DFT results

compound, symmetry, system, functional, remark, result
InAl4P3Sb2, "R3m, no. 160", -, r2SCAN+SOC, -, hole mass (harmonic mean over directions) 0.237 m_e
KScO2, "P63/mmc, no. 194", -, HSE12, -, calculated band gap 6.0 eV
CaCuAl, "I4/mmm, no. 139", "(100) surface plane, 4.3 Å thick film", r²SCAN, doubtful: it includes the strain energy of another functional's geometry, surface energy 1.0 J/m²
Zn2Sn2NAs3, C2, "Ge substituting for As (site 1 of 2), 1 in 12", HSE06, -, calculated gap between filled and empty levels 0.101 eV; net spin moment of the cell 1 μB; largest spin moment on one atom 0.255 μB
Sr2YAsO6, "R-3, no. 148", "germanium-for-arsenic substitution (Ge_As), substituted fraction x = 1/4", r2SCAN+D3(BJ)-ATM, -, substitution energy 1.0 eV
La4RhPd, "P4/mcc, no. 124", "(101) surface plane, 4.7 Å thick film", r²SCAN, -, density of states within about 0.2 eV of the Fermi level 0.983 states/eV per atom
Ag2TlAsS4, "I222, no. 23", -, PET-MAD-S 1.6 (machine-learned potential), -, energy of formation -0.3 eV per atom
Ti2Ru3Sb2, "R3m, no. 160", "(11-20) surface plane, 10.9 Å thick film", N12, -, electron affinity 3.7 eV
Sn3Se3S, -, "neutral selenium antisite on the tin site (Se_Sn) (next to 2 S and 2 Se) in a sheet, simulation box of 28 atoms", WC, doubtful, ionization potential 5.0 eV
BaY2NiO5, Immm, "(100) surface, 3.7 Å film", HSE06, not the ground state, mean distance to the nearest neighbour 2.169 Å; distance between the film's outermost nuclei 2.631 Å; shortest distance between two atoms 2.048 Å
Ti2S3, "P-31c, no. 163", "neutral titanium vacancy (V_Ti) (site 1 of 3), simulation box of 40 atoms", GFN1-xTB (tight binding), -, density of states within about 0.4 eV of the Fermi level 2.291 states/eV per atom
IrRhCo2, "I-4m2, no. 119", "(100) surface plane, 7.2 Å thick film", rev-vdW-DF2, -, net moment 0.9 μB per atom
HgZnSSe, "Pm, no. 6", "(010) surface plane, 14.1 Å thick film", r2SCAN+SOC, doubtful: it includes the strain energy of another functional's geometry, surface energy 0.2 J/m²
Sc4C2SbP, "P-6m2, no. 187", -, PBEsol, -, density of states within about 0.4 eV of the Fermi level 0.264 states/eV per atom
In5Ga3As8, Pm, "neutral In interstitial, 32-atom cell, from the pure elements", r²SCAN, doubtful, defect formation energy 3.3 eV
In8Si3GeO4, "C2, no. 5", -, optB88-vdW, doubtful: it includes the strain energy of another functional's geometry, energy of mixing from In2GeO and In2SiO in the I-42d structure 0.623 meV/atom
CdHgS2, "R3m, no. 160", -, r²SCAN, doubtful, energy of formation -0.5 eV per atom
Sc3ZrGa12, "P4/mmm, no. 123", "neutral gallium vacancy (V_Ga) (site 3 of 5), supercell size: 32 atoms, reference: pure elements", r2SCAN+rVV10, -, defect formation energy 0.7 eV
Ni5Si, "Pmmn, no. 59", "(001) surface plane, 9.8 Å thick film", MACE-MPA-0 (machine-learned potential), -, surface energy 2.8 J/m²
Sc8P4SeS3, "Fmm2, no. 42", -, PET-OMAD-S (machine-learned potential), -, energy of formation -1.8 eV per atom
A15 V3Sn, "Pm-3n, no. 223", "antimony-for-tin substitution (Sb_Sn), substituted fraction x = 1/8", LDA, doubtful: it includes the strain energy of another functional's geometry, substitution energy -0.7 eV
YScN2, "P-3m1, no. 164", -, PBEsol, -, calculated gap between filled and empty levels 0.000 eV
MgRuGa, "I4mm, no. 107", "(110) surface plane, 11.2 Å thick film", HSEsol+SOC, doubtful: it includes the strain energy of another functional's geometry, surface energy 1.8 J/m²
VSnPt2Se8, "C2/m, no. 12", "2D sheet, number of layers: 1", HSE06, -, largest spin moment on one atom 1.198 μB